Calculated properties

Within r²SCAN+rVV10, Sn₂Zn₂TeSSe₂ (P3m1) (2 + 2 superlattice) is found to have an electronic density of states near the Fermi level (within about 0.4 eV) of 0.097 states/eV per atom.

Ir₄In₃Pb₃ (P2/m) (1 + 1 superlattice) was studied in HISS+SOC, where its electronic density of states near the Fermi level (within about 0.4 eV) equals 0.338 states/eV per atom.

Within mBEEF, Ag₂In (Cmcm) is found to have an electronic density of states near the Fermi level (within about 0.4 eV) of 0.265 states/eV per atom.

MoSi2-type TaNi₂ was studied in MS2, where its electronic density of states near the Fermi level (within about 0.4 eV) equals 0.486 states/eV per atom.